{"formula": "one K atom on free-standing pristine hexagonal bilayer SiO2", "xc": "r2SCAN+rVV10", "remark": "this method missed its lab check", "depth of the deepest binding site below the free-atom energy (positive if bound) [eV]": 0.60, "E_TS − E_free atom for penetration through the sheet [eV]": 0.48, "relative energy of the deepest site (zero: K atom in its bulk) [eV]": 0.32, "relative energy of the pass-through transition state (zero: K atom in its bulk) [eV]": 1.40}
{"formula": "one Co atom on free-standing monolayer h-BN with a six-atom hole (one ring) whose 6 rim atoms each carry one H", "xc": "rev-vdW-DF2 on r2SCAN+rVV10 geometries", "remark": "the same calculation in r2SCAN+rVV10 missed its lab check", "depth of the deepest binding site below the free-atom energy (positive if bound) [eV]": 0.73, "E_TS − E_free atom for penetration through the sheet [eV]": -0.83, "energy at the most stable site relative to an adatom on the pristine sheet [eV]": -0.17, "energy of the penetration transition state referenced to the adatom on the pristine sheet [eV]": -0.27}
{"formula": "one sodium atom on a free-standing graphene sheet with a single carbon vacancy", "xc": "HSE06+rVV10 on r2SCAN+rVV10 geometries", "remark": "the same calculation in r2SCAN+rVV10 missed its lab check", "depth of the deepest binding site below the free-atom energy (positive if bound) [eV]": 2.19, "E_TS − E_free atom for penetration through the sheet [eV]": 3.74, "energy at the most stable site relative to an adatom on the pristine sheet [eV]": -1.40, "energy of the penetration transition state referenced to the adatom on the pristine sheet [eV]": 4.54}
{"formula": "one Ir atom on free-standing pristine monolayer GaS", "xc": "r2SCAN+rVV10", "remark": "this method missed its lab check", "depth of the deepest binding site below the free-atom energy (positive if bound) [eV]": 5.62, "E_TS − E_free atom for penetration through the sheet [eV]": -2.89, "relative energy of the deepest site (zero: Ir atom in its bulk) [eV]": 1.96, "relative energy of the pass-through transition state (zero: Ir atom in its bulk) [eV]": 4.69}
{"formula": "Cu", "sg": "Fm-3m", "case": "Al-F pair (Al on Cu's site and F on Cu's site), 108-site supercell", "xc": "RPBE on rescaled r2SCAN geometries", "remark": "the same calculation in r2SCAN missed its lab check on indium's pairs in Cu and Ag", "E_b of the most stable configuration found (E_b > 0 for attraction) [eV]": 0.490}
{"formula": "aluminum", "sg": "Fm-3m", "case": "Ti_Al-O_i pair, 108-site cell, d_pair = 3.48 Å, 2 host neighbors in common, CN(O–Al) = 4", "xc": "r2SCAN", "remark": "not checked against measurements; the interaction reaches far, so further shells and periodic images may matter", "binding energy (positive for attraction) [eV]": -0.083}
{"formula": "one Ni atom on free-standing pristine monolayer 1H-MoS2, at 2% biaxial tension", "xc": "HSE06+rVV10 on r2SCAN+rVV10 geometries", "remark": "the same calculation in r2SCAN+rVV10 missed its lab check", "depth of the deepest binding site below the free-atom energy (positive if bound) [eV]": 2.38, "E_TS − E_free atom for penetration through the sheet [eV]": 0.21}
{"formula": "single V atom on freestanding 1H-NbS2 monolayer with one S vacancy in the top S layer", "xc": "rev-vdW-DF2", "remark": "the same calculation in r2SCAN+rVV10 missed its lab check", "depth of the deepest binding site below the free-atom energy (positive if bound) [eV]": 5.27, "E_TS − E_free atom for penetration through the sheet [eV]": -3.42, "relative energy of the deepest site (zero: V atom in its bulk) [eV]": 0.29, "relative energy of the pass-through transition state (zero: V atom in its bulk) [eV]": 2.14, "energy at the most stable site relative to an adatom on the pristine sheet [eV]": 0.64, "energy of the penetration transition state referenced to the adatom on the pristine sheet [eV]": 2.49}